DFT results

Co1 Fe1 Ni2 in P4/mmm by WC => net moment 1.38 μB/atom
HfFe4Zn in F-43m by PBEsol => energy of formation -0.22 eV/atom
Pd2 S1 in P6$_3$/mmc by PBEsol => bulk modulus 157 GPa
Pd1 Pt1 V1 in Pmmm, (1+1) SL by HSEsol+SOC => calculated band gap 0.00 eV
La1 P4 Sc1 Zr2 in P2/m, (1+1) SL by HSE06 => calculated band gap 0.00 eV
Ru2BiSb in Pmc21, 1 + 1 superlattice by SevenNet-0 (machine-learned potential) => elastic Debye temperature 199.8 K
perovskite KZnF3 in Pm-3m by SevenNet-0 (machine-learned potential) => energy of formation -2.55 eV/atom
Ti2TaNbBi2 in P4mm, 1 + 1 superlattice by rev-vdW-DF2 (remark: doubtful: it includes the strain energy of another functional's geometry) => energy of formation 0.03 eV/atom
Ca2 Ge1 N2 Rh2 Si1 in P2$_1$/m, (2+2) SL by r2SCAN => density 5.356 g/cm³, mean distance to the nearest neighbour 2.032 Å, lattice constant a 7.785 Å, lattice constant b 3.894 Å, lattice constant c 8.482 Å, β of the conventional cell 90.05 °
Se1 Te1 Zr2 in Pmc2$_1$, (1+1) SL by PET-OMAD-S (machine-learned potential) => volume 22.1 Å³/atom
Bi1 Br1 Sr2 in R-3m by PBEsol => energy of formation -1.42 eV/atom
Mo1 O2 Y2 in I4/mmm by r2SCAN => elastic constant C44 29.92 GPa, highest zone-centre vibration of the computed cell 518.6 cm⁻¹, largest spin moment on one atom 3.122 μB, Poisson's ratio (Hill average) 0.287, longitudinal speed of sound in a polycrystal 5.035 km/s, transverse speed of sound in a polycrystal 2.750 km/s
TiPt2Se3S3 in R-3, 2 + 2 superlattice by MS-B86bl => calculated band gap 1.09 eV
Rb2AgAuC4 in Pmmm, 1 + 1 superlattice by HSE06 => calculated band gap 3.27 eV
LiAuSe in Cmcm by TM (remark: doubtful: it includes the strain energy of another functional's geometry) => energy of formation -0.50 eV/atom
L12 PtNi$_3$ by PET-OMat-S (machine-learned potential) => energy of formation -0.07 eV/atom
As1 W1 in Pnma by MS-PBEl => energy of formation 0.03 eV/atom
C2 Nb1 V1 in P4/mmm, (1+1) SL by HSE06 => volume 10.0 Å³/atom
As2 Co2 Ti1 in P-3m1 by SevenNet-l3i5 (machine-learned potential) => bulk modulus 119 GPa
WMoRuRh in P4mm, 1 + 1 superlattice by RPA@r2SCAN => energy of formation -0.04 eV/atom
Cu1 Hf1 in P4/nmm by PBEsol => calculated band gap 0.00 eV
Cu1 Ti2 Zn3 in R-3m by OFR2 => density of states within about 0.4 eV of the Fermi level 0.552 states/eV per atom, spin polarisation near the Fermi level 4.14 %, largest spin moment on one atom 0.917 μB
Al5 Co6 Ge1 in Cmmm by AM05 (remark: doubtful: it includes the strain energy of another functional's geometry) => energy of formation -0.57 eV/atom
OsRuN4 in Pmn21, 2 + 2 superlattice by PBEsol => density of states within about 0.4 eV of the Fermi level 0.432 states/eV per atom, shear modulus (Hill average) 213.6 GPa, Young's modulus (Hill average) 535.8 GPa, Poisson's ratio (Hill average) 0.254, longitudinal speed of sound in a polycrystal 7.731 km/s, transverse speed of sound in a polycrystal 4.437 km/s
Bi1 Cd1 Sb1 Zn2 in P3m1, (3+3) SL by SevenNet-0 (machine-learned potential) => energy of formation 0.04 eV/atom
Ag1 In4 Ni1 in P4/mbm, (2+2) SL by LDA => density of states within about 0.4 eV of the Fermi level 0.435 states/eV per atom
Se1 Te1 Zr4 in C2/m by SevenNet-0 (machine-learned potential) => bulk modulus 99 GPa
Ba1 In4 P4 Sr3 in I4mm by PBEsol => energy of formation -0.70 eV/atom
Co8 Cu2 Ta1 W1 in P-4m2, (1+1) SL by MS2 => reflectance at 589 nm 61.92 %, refractive index at 589 nm 3.434, extinction coefficient at 589 nm 4.051, refractive index at 193 nm 1.098, extinction coefficient at 193 nm 2.391
Au1 Cu1 Ga2 La1 in P4/nmm by PBEsol => energy of formation -0.58 eV/atom
Au1 In3 Pt1 in P2/m, (1+1) SL by PET-MAD-S 1.6 (machine-learned potential) => energy of formation -0.40 eV/atom
Au in P6/mmm by r2SCAN => density of states within about 0.4 eV of the Fermi level 0.261 states/eV per atom